Within PBEsol, a two-dimensional structure of elemental phosphorus (+1.6% uniaxial strain along a shortest lattice vector) is found to have a cell parameter a of 3.342 Å, a lattice parameter b of 4.354 Å, an average nearest-neighbor distance of 2.232 Å, a thickness between the outermost atoms of 2.127 Å, a minimum distance from P to its nearest neighbors of 2.232 Å and a maximum distance from P to its first-shell neighbors of 2.238 Å.